[DFT (r2SCAN)] TlZn7CuNi10Te2(001) surface in I4mm, No. 107, no spin: surface energy σ = 0.23 J m-2
[r2SCAN+U] V4AlLiO8 in I-4, No. 82: formation energy from the elements = -2.66 eV/atom
[DFT (r2SCAN)] Pb7Tl in Fm-3m, No. 225: formation energy from the elements = 0.00 eV/atom
[DFT (r2SCAN)] cubic double perovskite TaAlSr2O6(100) surface: molecular H2 adsorption energy (DFT, r2SCAN) = -0.14 eV